Calculated properties

gaseous AsMe2(NEtMe), name: (ethylmethylamino)dimethylarsine by ωB97X-D3(BJ) -> As partial atomic charge (Hirshfeld) 0.22 e, lowest Hirshfeld charge on a single methyl ligand -0.06 e, most positive methyl ligand charge (Hirshfeld) -0.05 e, Hirshfeld partial charge on the ethylmethylamino group -0.11 e